Calculated properties

With r²SCAN-D4//ωB97X-D3(BJ), we obtain for gaseous Ir(OMe)⁺ (quartet, cation of: methoxoiridium) (remark: the doublet is spin-contaminated, so the true gap may differ much) an electronic energy of the doublet relative to the quartet of 0.31 eV. Calculations on gaseous MoH2F2⁻ (quartet, anion of: difluorodihydridomolybdenum) with r²SCAN-D4//ωB97X-D3(BJ) (remark: a ground state's spin is unsure) yield an electronic energy of the doublet relative to the quartet of 0.32 eV. Calculations on gaseous IrMe⁺ (quartet, cation of: methyliridium) with r²SCAN-D4//ωB97X-D3(BJ) (remark: the doublet is spin-contaminated, so the true gap may differ much) yield an electronic energy of the doublet relative to the quartet of 0.45 eV. Calculations on gaseous Ta(SH)⁻ (quartet, anion of: (sulfanyl)tantalum) with PBE0-D3(BJ)//ωB97X-D3(BJ) (remark: the doublet is spin-contaminated, so the true gap may differ much) yield an electronic energy of the doublet relative to the quartet of 0.51 eV. With B2GP-PLYP-D3(BJ)//ωB97X-D3(BJ), we obtain for gaseous Mo(PF3)⁻ (quartet, anion of: (trifluorophosphine)molybdenum) (remark: the doublet is spin-contaminated, so the true gap may differ much; a ground state's spin is unsure) an electronic energy of the doublet relative to the quartet of 0.02 eV. Calculations on gaseous Fe(acac)2⁻ (quartet, anion of: bis(acetylacetonato)iron) with B2GP-PLYP-D3(BJ)//ωB97X-D3(BJ) (remark: the doublet is spin-contaminated, so the true gap may differ much) yield an electronic energy of the doublet relative to the quartet of 0.63 eV. With PBE0-D3(BJ)//ωB97X-D3(BJ), we obtain for gaseous FeI2(CO)2⁻ (quartet, anion of: dicarbonyldiiodoiron) an electronic energy of the doublet relative to the quartet of 0.40 eV. Calculations on gaseous RuMeF3⁻ (quartet, anion of: trifluoro(methyl)ruthenium) with PBE0-D3(BJ)//ωB97X-D3(BJ) yield an electronic energy of the doublet relative to the quartet of 0.60 eV.